1. LaAs2O4Br (P4/mmm): r2SCAN formation enthalpy -1.72 eV per atom
2. LuInP<sub>2</sub>O<sub>8</sub> (No. 119): vdW-DF formation enthalpy -2.45 eV per atom